Simulation summary

With r2SCAN+rVV10, we obtain for the band of the bend of CH bonded to two C and Ru (mixed with the Si-O stretch of OH bonded to Ru and Si; the 5th highest in wavenumber of 5 such; 7 modes per cell) at the reacting site after the step O-H* + RuCp2 → O-Ru(C5H5)* + CpH on hydroxylated (101) face of α-cristobalite SiO₂ with 4.9 OH nm⁻² present as single silanols (slab model with a cell area of 1.6 nm²) (remark: the product may have lower forms) a contribution of the assigned motion to the band of 69 %. Calculations on the band of the antisymmetric Hf-O stretch of O bonded to three Hf (mixed with the bend of OH bonded to three Hf; skeletal bend at Hf bonded to three Cl and three O; the 2nd highest in wavenumber of 3 such; one mode per cell) at the reacting site after the step O-H* + HfCl4 → O-HfCl3* + HCl on OH-terminated monoclinic HfO₂(001) (7.6 bridging OH nm⁻²) (slab model with a cell area of 1.1 nm²) with r2SCAN+rVV10 (remark: the product may have lower forms; less sure, as it couples to atoms that were held) yield a contribution of the assigned motion to the band of 29 %.